Computed values

carbon-doped InAlP₂ (P-4m2) containing 6.8×10²⁰ cm⁻³ of substitutional C_Al (6.25% of that sublattice), ordered alloy, periodic neutral dopants, undoped r2SCAN lattice, site symmetry m, no SOC by TASK on r2SCAN geometries (remark: not checked against measurements; another form is close in energy, and other methods may prefer it) -> height of the conduction valley at 0.21 of the Γ-to-Z distance above the conduction band minimum in the pristine host 0.113 eV, doping-induced change in the separation from the CB minimum of the conduction valley at 0.21 along Γ→Z -0.012 eV, separation of the R conduction valley above the conduction band edge in the pristine host 0.117 eV, Δ(ER − E_CBM) of the conduction valley at R on doping -0.166 eV
magnesium-doped InAlP₂ (P-4m2) containing 6.8×10²⁰ cm⁻³ of substitutional Mg_Al (6.25% of that sublattice), ordered alloy, neutral dopants in a periodic supercell, undoped r2SCAN lattice parameters, without SOC by LAK on r2SCAN geometries (remark: not checked against measurements) -> height of the conduction valley at 0.21 of the Γ-to-Z distance above the conduction band minimum in the pristine host 0.137 eV, doping-induced change in the separation from the CB minimum of the conduction valley at 0.21 along Γ→Z 0.003 eV, separation of the R conduction valley above the conduction band edge in the pristine host 0.323 eV, Δ(ER − E_CBM) of the conduction valley at R on doping -0.018 eV
P4̅m2 InAlP₂ with Se at 6.8×10²⁰ cm⁻³ on 3.12% of P sites, ordered alloy, neutral dopants in a periodic supercell, undoped r2SCAN lattice parameters, without SOC by LAK on r2SCAN geometries (remark: not checked against measurements) -> height of the conduction valley at 0.21 of the Γ-to-Z distance above the conduction band minimum in the pristine host 0.137 eV, doping-induced change in the separation from the CB minimum of the conduction valley at 0.21 along Γ→Z 0.002 eV, separation of the R conduction valley above the conduction band edge in the pristine host 0.323 eV, Δ(ER − E_CBM) of the conduction valley at R on doping -0.038 eV
beryllium-doped InAlP₂ (P-4m2) containing 3.4×10²⁰ cm⁻³ of substitutional Be_In (3.12% of that sublattice), ordered alloy, neutral dopants in a periodic supercell, undoped r2SCAN lattice parameters, without SOC by LAK on r2SCAN geometries (remark: not checked against measurements) -> height of the conduction valley at 0.21 of the Γ-to-Z distance above the conduction band minimum in the pristine host 0.137 eV, doping-induced change in the separation from the CB minimum of the conduction valley at 0.21 along Γ→Z -0.009 eV, separation of the R conduction valley above the conduction band edge in the pristine host 0.323 eV, Δ(ER − E_CBM) of the conduction valley at R on doping -0.014 eV
InAlP2 (P-4m2) with Ge on 3.12% of the P sites (6.8×10²⁰ cm⁻³), ordered alloy, periodic array of neutral dopants, at the undoped r2SCAN lattice, no spin-orbit coupling by LAK on r2SCAN geometries (remark: not checked against measurements) -> height of the conduction valley at 0.21 of the Γ-to-Z distance above the conduction band minimum in the pristine host 0.137 eV, doping-induced change in the separation from the CB minimum of the conduction valley at 0.21 along Γ→Z -0.001 eV, separation of the R conduction valley above the conduction band edge in the pristine host 0.323 eV, Δ(ER − E_CBM) of the conduction valley at R on doping -0.002 eV